Calculated properties

Formula	Space group	System	Method	Band gap of the r2SCAN starting point for G0W0 [eV]
Ba2NiWO6	Fm-3m	start: r²SCAN	DFT (r²SCAN)	3.02
MgMnF5	P-1	start: r²SCAN	DFT (r²SCAN)	1.20
Sc3VO6	R-3	start: r²SCAN	DFT (r²SCAN)	0.74
CrOF	Pmmn	start: r²SCAN	DFT (r²SCAN)	2.07
tetragonal spinel CoMn2O4	-	start: r²SCAN	DFT (r²SCAN)	0.92
MnSn2O6	P4_2/mnm	start: r²SCAN	DFT (r²SCAN)	1.52
Mg5VO6	C2/m	start: r²SCAN	DFT (r²SCAN)	2.05
Fe2TiO5	Cmcm	start: r²SCAN	DFT (r²SCAN)	1.70